DFT results

We ran DFT (PBE) on cubic ordered Al₀.₇₅In₀.₂₅P (Pm3̄m) and found that its density of states within about 0.2 eV of the Fermi energy is 0.442 states/eV per atom.